Task: estimate the MACE-MPA-0+D3(BJ) (machine-learned potential) result for monoclinic Y2Sc3N5 [C2/m, monoclinic] (+1.5% (001) biaxial strain, out-of-plane dimension fixed).
Answer: strain-induced change in total energy 8.333 meV/atom and mean in-plane normal stress in the tension-positive convention 6.850 GPa

Task: estimate the r²SCAN result for orthorhombic PbPdS2 [Imma, orthorhombic].
Answer: cell volume per atom 22.4 Å³/atom